Computed values

[r²SCAN+rVV10] VNBr2 [C2/m], orbitals: Br N V: V d-orbital contribution to the VBM of an isolated layer = 82 %, Br s contribution to the monolayer conduction band minimum = 0.0 %, monolayer CBM Br(p) fraction = 3 %, N s contribution to the monolayer conduction band minimum = 0.0 %, monolayer CBM N(p) fraction = 42 %, V s contribution to the monolayer conduction band minimum = 0.0 %